Compound; Symmetry; System; Functional; Remark; Surface energy referenced to the bulk and molecular H₂ [J m⁻²]
SiGe; I-4m2; (100) facet, 5.9 Å slab, dangling bonds saturated with H; PBE; doubtful: it includes the strain energy of another functional's geometry; 0.237